Computed values

compound & symmetry & functional & energy of mixing ΔE$_{mix}$ (reference states: SrInSn and SrAlSn, both in space group P63/mmc) [meV atom⁻¹] \\
\hline
hexagonal Sr$_2$AlInSn$_2$ & P6$_3$mc & r2SCAN meta-GGA & 9.08 \\